Simulation summary

| Formula | Space group | System | Functional | Remark | Result |
|---|---|---|---|---|---|
| Na3ScBr6 | P-31c | - | PET-MAD corrected by r²SCAN+rVV10, by classical dynamics | - | log10 of Na's tracer diffusion coefficient (or its upper limit) at 600 K with 2% of its sites empty, in dynamics under a potential corrected by DFT -6.68 cm²/s; log ionic conductivity of Na (or its upper limit) at 600 K with 2% of its sites empty -2.16 log₁₀ of S/cm |
| simmonsite (Na₂LiAlF₆) | - | - | PET-MAD corrected by r²SCAN, by classical dynamics | an upper limit | log10 of Na's tracer diffusion coefficient (or its upper limit) at 600 K with 2% of its sites empty, in dynamics under a potential corrected by DFT -7.89 cm²/s; log ionic conductivity of Na (or its upper limit) at 600 K with 2% of its sites empty -3.15 log₁₀ of S/cm |
| Na₇Dy₃Cl₁₆ | P-1, triclinic | element: Na, temperature: 600, vacancies: 2 | PET-OMat corrected by r²SCAN+rVV10, by classical dynamics | - | log10 of Na's tracer diffusion coefficient (or its upper limit) at 600 K with 2% of its sites empty, in dynamics under a potential corrected by DFT -5.53 cm²/s; log ionic conductivity of Na (or its upper limit) at 600 K with 2% of its sites empty -0.82 log₁₀ of S/cm; activation energy of Na's diffusion with 2% of its sites empty, in dynamics under a potential corrected by DFT 0.40 eV |
| NaErCdF₆ | P3, trigonal | element: Na, temperature: 600, vacancies: 2 | PET-OMat corrected by r²SCAN, by classical dynamics | perhaps an upper limit | log10 of Na's tracer diffusion coefficient (or its upper limit) at 600 K with 2% of its sites empty, in dynamics under a potential corrected by DFT -5.97 cm²/s |